{"compound": "OH-terminated α-cristobalite SiO2(101) with 4.9 OH nm⁻² as single silanols", "system": "reaction Zr-O-H* + LaCp3 → Zr-O-La(C5H5)2* + CpH (next cycle's ligand exchange; following O-H* + ZrCl4 → O-ZrCl3* + HCl and then O-ZrCl3* + H2O → O-ZrCl2(OH)* + HCl and then O-ZrCl2(OH)* + H2O → O-ZrCl(OH)2* + HCl and then O-ZrCl(OH)2* + H2O → O-Zr(OH)3* + HCl; the grafted Zr is bonded to one O and one OH of the surface), lateral cell size 1.63 nm²", "method": "r2SCAN+rVV10", "highest occupied level of the slab (after the step, with any gaseous product gone, relative to vacuum) [eV]": -5.69, "lowest unoccupied level of the slab (after the step, with any gaseous product gone, relative to vacuum) [eV]": -1.87, "change in the cell's outward dipole (after the step, with any gaseous product gone, from the surface before the step) [e Å]": -0.51}